| formula | space group | system | method | remark | result |
|---|---|---|---|---|---|
| MnP-structured NiSi(010) on both sides of 7 O atoms per square nanometre | - | listed from the bottom up, close-packed rows parallel | r²SCAN | an idealized interface | mean Bader charge of the interlayer's O atoms -1.71 e; shortest O-Si distance 1.62 Å; shortest O-Ni distance 2.84 Å |
| aqueous [Ge(OH)2(H2O)] | - | trigonal pyramidal, singlet | ωB97M-V/SMD//B3LYP-D4 with no outer waters | - | Wiberg bond order from Ge to hydroxide 0.78; Wiberg bond order from Ge to water 0.30 |
| β-Si3N4(0001) with 6.0 NH2 and 6.0 NH per nm², after replacing 0.7 NH2 per nm² by F | - | 1.50 nm² cell | r2SCAN+rVV10 | - | highest occupied level of the slab's upper half (relative to vacuum) -4.57 eV; lowest unoccupied level of the slab's upper half (relative to vacuum) -0.54 eV |
| an O vacancy near the interface of Al2O3 on Ga-terminated GaAs(001) | - | 0.1 Å into the amorphous Al2O3 from interface 1, the upper cation-terminated (001) face of GaAs against Al2O3, total charge +1, reaction: H in the O vacancy → the vacancy + H on a nearby anion | r²SCAN | one path at one site in one model; the products have a lower arrangement; not checked against measurements | reverse barrier 0.40 eV; reaction energy (final less initial state) 1.02 eV |
| Ge dangling bond back-bonded to two Ge and one O near the HfO2/Ge(001) interface | - | 0.4 Å into the Ge from interface 2, the lower (001) face of Ge against HfO2, total charge +1, reaction: Ge-H + H on an anion → bare Ge + H2 | r2SCAN + harmonic transition-state theory | one path at one site in one model; only H's modes are counted; no tunnelling; not checked against measurements | kinetic isotope effect on the forward rate, hydrogen over deuterium (at 125 °C) 2.0; kinetic isotope effect on the forward rate, hydrogen over deuterium (at 400 °C) 1.6 |
| reaction SiCl* → Cl* + Si* on Si-terminated Mo5Si3(110) | - | - | harmonic transition-state theory on optB88-vdW//rev-vdW-DF2 | the same calculation in rev-vdW-DF2 missed its lab check on barriers; the saddle is mainly another motion than the bond's breaking | log10 of the forward rate constant in s⁻¹ (200 °C) 2.7; log10 of the forward rate constant in s⁻¹ (300 °C) 4.5; log10 of the forward rate constant in s⁻¹ (400 °C) 5.7; log10 of the backward rate constant in s⁻¹ (300 °C, per site at unit coverages) 4.1 |
| gas-phase reaction MgMe2 + H2O → MgMe(OH) + CH4 | - | - | transition-state theory on ωB97M-V//PBE0-D3(BJ) | not checked against measurements; the reactants first form a complex; the barrier from the reactants' complex may be much higher | log10 of the rate per molecule in s⁻¹ under 100 Pa of the co-reactant (200 °C) 6.9; log10 of the rate per molecule in s⁻¹ under 100 Pa of the co-reactant (300 °C) 6.4; log10 of the rate per molecule in s⁻¹ under 100 Pa of the co-reactant (400 °C) 6.0 |
| SnPdY | #62 | r2SCAN structure, axes b < a < c | r2SCAN + spin-orbit coupling + Boltzmann transport with a constant mean free path | not checked against measurements | transverse orbital magnetoresistance Δρ/ρ (averaged over three axes, with field times mean free path at 100 T nm) 3.1 %; transverse orbital magnetoresistance Δρ/ρ (averaged over three axes, with field times mean free path at 1000 T nm) 59 %; longitudinal orbital magnetoresistance Δρ/ρ (averaged over three axes, with field times mean free path at 100 T nm) 1.3 %; longitudinal orbital magnetoresistance Δρ/ρ (averaged over three axes, with field times mean free path at 1000 T nm) 21 % |
| amorphous InGaZnO4 of low density (5.53 g/cm³) | - | O atom (bonded to 2 In and 1 Ga; to 3 In and 1 Ga without the defect; 2.71 Å from the defect) at an O vacancy holding one H (charge -1; as H on metal; the missing O was bonded to 3 In and 1 Ga; nearest metals Ga at 1.9 Å, In at 2.6 Å, In at 2.7 Å, In at 3.1 Å and Ga at 3.2 Å) | r²SCAN | not checked against measurements; a learned potential made the glass; metals trap two of the electrons, and in HSE06 such forms are almost never as stable as charge +1; includes a lasting rearrangement of the glass; without the cell's charged background, about 0.2 eV higher per unit of positive charge; with the core hole its sign may differ | initial-state O 1s binding-energy shift (relative to its element's mean in the defect-free film) -0.17 eV; initial-state O 1s binding-energy shift (relative to the same atom without the defect) -0.37 eV |
| short-circuited Mo(110)/HfO2(001)/Mo(110) capacitor with a polar Pca2_1 film | - | 4 cation planes thick, bcc Mo strained to fit the film, abrupt single-domain model, polarization counted from cubic fluorite, planes counted from the interface that the polarization points away from | r2SCAN+rVV10 | not checked against measurements | density of states at the Fermi level in cation plane 1 0.094 per eV per cation; density of states at the Fermi level in cation plane 2 0.0062 per eV per cation; density of states at the Fermi level in cation plane 3 0.0083 per eV per cation; density of states at the Fermi level in cation plane 4 0.20 per eV per cation |
| the fcc Rh(111) / 1 atomic plane of bcc Mo(110) / fcc Rh(111) junction | - | listed from the bottom up, matched at 6:5:6 surface cells, strained by up to 3%, each crystal's close-packed rows turned from the last one's by 19° then 19°, the two leads twinned | PBEsol + Landauer transport | the same calculation in r2SCAN missed its lab check on sharp joins of pure metals; an idealized interface; a layer is distorted or partly rebuilt | specific resistance 0.798 fΩ m²; mean electron reflection probability 64.0 %; Landauer conductance per area 0.8019 ×10¹⁵ S/m² |
| amorphous In-Ga-Zn oxide (In:Ga:Zn = 1:4:1) | - | Ga atom (neighbours O at 1.87, 1.88, 1.97 and 2.00 Å; nearest metal Ga at 2.94 Å; 4.05 Å from the defect) with the most spin in its sphere at an O vacancy holding one H (charge 0; as H on metal; the missing O was bonded to 1 In, 2 Ga and 1 Zn; nearest metals Ga at 1.8 Å, Zn at 2.1 Å, In at 2.3 Å, Ga at 2.5 Å and Ga at 3.5 Å) | r²SCAN | a learned potential made the glass; it may ionize in a larger cell; this form is never the stable one in HSE06 | net s spin on the atom (in its PAW sphere) 0.122 electrons; net p spin on the atom (in its PAW sphere) 0.086 electrons; net d spin on the atom (in its PAW sphere) 0.005 electrons |
| elementary step SiCl2F2* + * → SiCl2F* + F* on Mo3Si(110) with Si termination | - | - | harmonic transition-state theory on RPBE//rev-vdW-DF2 | DFT didn't follow the whole path | log10 of the backward rate constant in s⁻¹ (300 °C, per site at unit coverages) 1.9; log10 of the reaction probability per collision from the gas (300 °C) -12.0 |
| 4H-SiC | P63mc | As on Si's site next to N on C's site, 4H polytype, charge +1, spin 1/2, on the hexagonal site of C and the quasi-cubic site of Si, about Cs symmetry, nucleus: Si with 4 C at 1.86 to 1.89 Å, 3.02 Å from the atom with the most spin, mean of 2 alike | HSE06 | - | net spin on the atom (in its Voronoi cell) 0.023 electrons; net s spin on the atom (in its PAW sphere) 0.004 electrons; net p spin on the atom (in its PAW sphere) 0.004 electrons; net d spin on the atom (in its PAW sphere) 0.005 electrons |
| gas-phase protolysis SiH3N(CH3)2 + CH3OH → SiH2(N(CH3)2)(OCH3) + H2 | - | - | transition-state theory with Eckart tunneling on PBE0-D3(BJ)//ωB97X-D3(BJ) | the same calculation in ωB97M-V missed its lab check on rates | log10 of the rate constant in cm³ molecule⁻¹ s⁻¹ (100 °C, high-pressure limit) -29.1; log10 of the rate constant in cm³ molecule⁻¹ s⁻¹ (200 °C, high-pressure limit) -26.2; log10 of the rate constant in cm³ molecule⁻¹ s⁻¹ (300 °C, high-pressure limit) -24.2; log10 of the rate constant in cm³ molecule⁻¹ s⁻¹ (400 °C, high-pressure limit) -22.8 |
| gas-phase dissociative ionization e⁻ + HfF3(NMe2) → HfF2(NMe2)⁺ + F + 2 e⁻ | - | - | r2SCAN-D4//ωB97X-D3(BJ) | not checked against measurements | thermochemical threshold energy at 0 K 13.69 eV |